Simulation summary

Task: estimate the r²SCAN result for MgAg5Zn2Ga (space group Cmc21, No. 36).
Answer: electronic density of states at the Fermi level N(E_F) 0.29 per eV per atom

Q: What does r2SCAN+U+rVV10 give for Fr3Co2Br8 (space group R-3m, No. 166)?
A: The electronic density of states at the Fermi level N(E_F) is 0.66 per eV per atom.

Task: estimate the r²SCAN result for Sr2Pd3AgZn4 (space group P-4m2, No. 115).
Answer: electronic density of states at the Fermi level N(E_F) 0.38 per eV per atom

Q: What does r²SCAN give for Ca4Ni4Ge3 (space group Cmcm, No. 63)?
A: The electronic density of states at the Fermi level N(E_F) is 0.42 per eV per atom.

Q: What does r²SCAN give for Rh3In2Sn (space group P-3m1)?
A: The electronic density of states at the Fermi level N(E_F) is 0.67 per eV per atom.

Q: What does r²SCAN give for CaFe2Al9 (space group P6/mmm, No. 191)?
A: The electronic density of states at the Fermi level N(E_F) is 0.13 per eV per atom.

Task: estimate the r²SCAN result for YFe2P2 (space group I4/mmm).
Answer: electronic density of states at the Fermi level N(E_F) 0.36 per eV per atom

Q: What does r²SCAN give for Pt9Cu2Ag (space group P4/mmm)?
A: The electronic density of states at the Fermi level N(E_F) is 0.76 per eV per atom.

Q: What does r²SCAN give for Mg6IrIn2 (space group P-62m, No. 189)?
A: The electronic density of states at the Fermi level N(E_F) is 0.30 per eV per atom.

Q: What does r2SCAN+rVV10 give for BaAuAs (space group P63/mmc, No. 194)?
A: The electronic density of states at the Fermi level N(E_F) is 0.035 per eV per atom.

Task: estimate the r²SCAN result for TbTl3 (space group Pm-3m).
Answer: electronic density of states at the Fermi level N(E_F) 0.47 per eV per atom

Task: estimate the r²SCAN result for Sc3IrCu2 (space group P-3m1, No. 164).
Answer: electronic density of states at the Fermi level N(E_F) 0.59 per eV per atom